crystal; symmetry; case; theory; remark; electron effective mass m* [mₑ]
monoclinic Y2SiGeO7; Cm; under uniaxial strain of -2% in the [010] direction; GLLB-SC; -; 0.54
trigonal HgMgS2; P3m1; -; PBE; -; 0.12
rhombohedral Ag2TiWO6; R3; -; PBE; doubtful; 1.33
hexagonal Al2NP; P-6m2; -; optB88-vdW; -; 0.15
Zn2SSe; P3m1; +2.25% biaxial strain in the (0001) plane, other dimensions held; r²SCAN; -; 0.16
monoclinic GeSn5N8; Pm; -; PBE; doubtful: the gap is so narrow that the bands may be inverted; 0.11
rhombohedral GeSi2N4; R3m; at 4 GPa; LDA; -; 0.37
trigonal ScGaAl2N4; P3m1; -; PBEsol; -; 0.93
cubic ZrI4; P-43m; -; rev-vdW-DF2; doubtful; 1.81
rock-salt LiBr; Fm-3m; at 1.5 GPa; PBE; -; 0.34
hexagonal MoSeTe; P-6m2; -; optB88-vdW; -; 0.71
monoclinic Cd3ZnS4; Cm; under uniaxial strain of +2.4% in the [100] direction; optB88-vdW; -; 0.13
Sb4Se3S3; Pmn21; -2.4% biaxial strain in the (010) plane; LDA; doubtful: the k-points may have missed a band edge, or a crossing of bands; 0.34
monoclinic Y2Sc2InN5; C2/m; -; PBEsol; -; 0.35
Al3P2As; P3m1; +0.8% biaxial strain in the (0001) plane; revPBE+D3(BJ); -; 0.33
orthorhombic HfSnO4; Pmma; biaxial ε_∥ = -4.5%, (100) plane; PBEsol; -; 0.80